initially bare CoSi2(111), ending in a Si-Co-Si trilayer, after adsorbing 24.6 F per nm², 1.10 nm² cell
functional: r²SCAN+rVV10
remark: a rebuilt layer, which a real surface needn't reach; from a provisional projection
initial-state average ICOHP of the back bonds to Co left unbroken, for surface Si that gains 1 added F neighbours: -1.79 eV
back-bond strength as mean ICOHP after modification, intact Si–Co bonds of surface Si bonded to 1 added F: -1.91 eV

Ba-doped SrHfO₃ perovskite (6 Ba replacing Sr per 8 f.u.), single SQS realization in space group P2/m, no external stress, a ≤ b ≤ c in the pseudocubic frame
functional: PBEsol on r²SCAN+rVV10 geometries
remark: not checked against measurements; its symmetry isn't settled
mean Born dynamical charge of hafnium in the a direction: 5.83 e
average Born dynamical charge of Hf along b: 5.83 e
mean Z*cc(Hf): 5.85 e
mean Born dynamical charge of oxygen in the a direction: -2.84 e
average Born dynamical charge of O along b: -2.84 e
mean Z*cc(O): -2.87 e